DFT results

- Mg2SiO4 in Fd-3m, Hf substituting for Mg, 1 in 8: HSE06 hybrid DFT (remark: doubtful) substitution energy 3.25 eV
- 2H-WTe2, As incorporated on the W sublattice (As_{W}), 1/8 substitution: r2SCAN+rVV10 substitution energy 2.45 eV
- NiMgSi in No. 139, Al incorporated on the Si sublattice (Al_{Si}), 1/10 substitution: DFT-LDA (remark: doubtful: it includes the strain energy of another functional's geometry) substitution energy 0.42 eV
- Sr3Ca5 in Cmmm, La substituting for Ca (site 2 of 3), 1 in 20: HSE06 hybrid DFT (remark: doubtful: it includes the strain energy of another functional's geometry) substitution energy 0.45 eV
- MnMgRb2F6 in No. 123, Ag incorporated on the Mg sublattice (Ag_{Mg}), 1/4 substitution: r2SCAN meta-GGA (remark: not the ground state) substitution energy 6.46 eV
- MgC2 in P42/mnm, Ir substituting for Mg, 1 in 16: DFT (PBEsol) substitution energy 2.46 eV
- Cu6Ta7 in No. 166, Hf incorporated on the Ta sublattice (Hf_{Ta}) (12-fold site), 1/28 substitution: HSE06 hybrid DFT substitution energy 0.11 eV
- Ga8Te2Se5S in No. 1, As incorporated on the Te sublattice (As_{Te}) (site 2 of 2), 1/4 substitution: HSE06+D3(BJ) (remark: doubtful: it includes the strain energy of another functional's geometry) substitution energy 1.01 eV
- CuSO4, N incorporated on the O sublattice (N_{O}) (1-fold site) in a sheet, 1/16 substitution: HSE06 hybrid DFT (remark: not the ground state; doubtful: it includes the strain energy of another functional's geometry) substitution energy 4.94 eV
- Rh2LaSrN2 in No. 115, C incorporated on the N sublattice (C_{N}), 1/8 substitution: DFT (PBEsol) (remark: doubtful) substitution energy 1.59 eV
- In6NP5 in No. 25, Sn incorporated on the In sublattice (Sn_{In}) (site 4 of 4), 1/12 substitution: SevenNet-0 (machine-learned potential) substitution energy 0.32 eV
- Pt3Al in P4/mbm, Au substituting for Pt (site 2 of 3), 1 in 24: TM (remark: doubtful: it includes the strain energy of another functional's geometry) substitution energy 0.51 eV
- TaMo8 in I4/mmm, W substituting for Mo (next to 6 Mo and 2 Ta), 1 in 24: SevenNet-0 (machine-learned potential) substitution energy -0.08 eV
- AuLaBa2 in No. 99, Ga incorporated on the Au sublattice (Ga_{Au}), 1/8 substitution: r2SCAN meta-GGA substitution energy 0.57 eV
- Cu4IrHf in No. 216, Ta incorporated on the Hf sublattice (Ta_{Hf}), 1/4 substitution: DFT (PBEsol) substitution energy 0.68 eV
- Ge3Zr2TiO9 in No. 143, B incorporated on the Ge sublattice (B_{Ge}) (site 2 of 3), 1/9 substitution: r2SCAN+rVV10 substitution energy 0.75 eV